{"compound": "KNb4O5F", "space_group": "P4/mmm, tetragonal", "system": "[100], [001] shear strain component = +1.8%", "method": "DFT-r2SCAN", "mean nearest-neighbour (NN) spacing [Å]": 2.166, "shortest F–neighbor distance in the first coordination shell [Å]": 2.195, "largest F–ligand distance in the first coordination shell [Å]": 2.195}
{"compound": "h-BN", "space_group": "P63/mmc", "system": "+1.6% uniaxial strain along [11-20], other dimensions held", "method": "rev-vdW-DF2", "mean nearest-neighbour (NN) spacing [Å]": 1.453, "shortest N–neighbor distance in the first coordination shell [Å]": 1.453, "largest N–ligand distance in the first coordination shell [Å]": 1.464}
{"compound": "Hf2Ti2C3N", "space_group": "R3m, rhombohedral", "system": "+1.6% [1-100] uniaxial strain, lateral dimensions fixed", "method": "DFT-PBE", "mean nearest-neighbour (NN) spacing [Å]": 2.222, "shortest Ti–neighbor distance in the first coordination shell [Å]": 2.163, "largest Ti–ligand distance in the first coordination shell [Å]": 2.293}
{"compound": "Al2NP", "space_group": "P3m1", "system": "+2% biaxial strain in the (11-20) plane, other dimensions held", "method": "DFT-PBE", "mean nearest-neighbour (NN) spacing [Å]": 2.057, "shortest Al–neighbor distance in the first coordination shell [Å]": 1.930, "largest Al–ligand distance in the first coordination shell [Å]": 2.126}
{"compound": "RuCoMnNi", "space_group": "Pmmm", "system": "on the lattice of RuCoPdNi", "method": "DFT-PBE", "mean nearest-neighbour (NN) spacing [Å]": 2.587, "average Mn-site bond length (12 nearest neighbors) [Å]": 2.642}
{"compound": "Mg3Zn3SSe5", "space_group": "Cm", "system": "+2.25% biaxial strain in the (001) plane, other dimensions held", "method": "DFT-r2SCAN", "mean nearest-neighbour (NN) spacing [Å]": 2.488, "shortest Zn–neighbor distance in the first coordination shell [Å]": 2.433, "largest Zn–ligand distance in the first coordination shell [Å]": 2.555}
{"compound": "ScPb2SbO6", "space_group": "Imm2, orthorhombic", "system": "under biaxial strain of -2.4% in the (100) plane, other dimensions fixed", "method": "DFT-PBE", "mean nearest-neighbour (NN) spacing [Å]": 2.089, "shortest Sb–neighbor distance in the first coordination shell [Å]": 1.964, "largest Sb–ligand distance in the first coordination shell [Å]": 2.009}
{"compound": "SnCdTe2", "space_group": "R3m", "system": "+1.5% shear strain between [1-100] and [11-20]", "method": "PBE+D3(BJ)", "mean nearest-neighbour (NN) spacing [Å]": 2.839, "shortest Sn–neighbor distance in the first coordination shell [Å]": 2.864, "largest Sn–ligand distance in the first coordination shell [Å]": 2.969}